Simulation summary

| Crystal | Symmetry | Case | Functional | Remark | Result |
|---|---|---|---|---|---|
| ordered Mg₀.₅Cd₀.₅Se | P4̄m2 | - | r²SCAN+D3(BJ)-ATM | - | hole effective mass (harmonic mean over directions) 0.420 m_e; excess enthalpy over a mechanical mixture of F4̄3m CdSe and F4̄3m MgSe 1.809 meV per atom |
| Ga4NP2As | Pmm2 | neutral As vacancy, 32-atom cell, from the pure elements | HSE06 | doubtful: it includes the strain energy of another functional's geometry | E_form 2.54 eV |
| ordered AlP₀.₈Sb₀.₂(100) slab | I4̄ | 4.4 Å film | SevenNet-0 (machine-learned potential) | - | surface energy γ 0.93 J m⁻² |
| Nb2WMo4 | R3m | Sn substituting for Nb (site 1 of 2), 1 in 8 | r2SCAN | - | D(E) averaged from about 0.4 eV below to about 0.4 eV above E_F 0.521 states/eV per atom |